PET-OMat-S (machine-learned potential) run on orthorhombic ordered Zn0.2Cd0.8Se0.2Te0.8 in Imm2 finished: Hill shear modulus = 15.00 GPa, aggregate Young's modulus Y (VRH) = 39.68 GPa, isotropic Poisson ratio (VRH) = 0.323, longitudinal acoustic velocity (polycrystalline average) = 3.239 km/s, vt (polycrystal) = 1.657 km/s, Debye characteristic temperature from elastic data = 171.3 K
PET-OMat-S (machine-learned potential) run on tetragonal PtNiCuAl3 in P4mm finished: Hill shear modulus = 41.82 GPa, aggregate Young's modulus Y (VRH) = 114.7 GPa, elastic stiffness constant C11 = 160.1 GPa, elastic stiffness constant C12 = 143.3 GPa, elastic stiffness constant C13 = 135.5 GPa, elastic stiffness constant C33 = 190.5 GPa
MACE-MPA-0+D3(BJ) (machine-learned potential) run on triclinic SnPbAuI7 in P1 finished: Hill shear modulus = 7.36 GPa, aggregate Young's modulus Y (VRH) = 18.90 GPa, maximum zone-centre phonon frequency ω_max of the modelled cell = 173.2 cm-1, mixing enthalpy with respect to P-1 Pb2AuI7 and P-1 Sn2AuI7 = -0.087 meV/atom, isotropic Poisson ratio (VRH) = 0.285, longitudinal acoustic velocity (polycrystalline average) = 2.000 km/s
MACE-MPA-0 (machine-learned potential) run on TiNb2Mn in Immm finished: Hill shear modulus = 69.45 GPa, aggregate Young's modulus Y (VRH) = 184.2 GPa, isotropic Poisson ratio (VRH) = 0.326, longitudinal acoustic velocity (polycrystalline average) = 5.967 km/s, vt (polycrystal) = 3.031 km/s, Debye characteristic temperature from elastic data = 402.6 K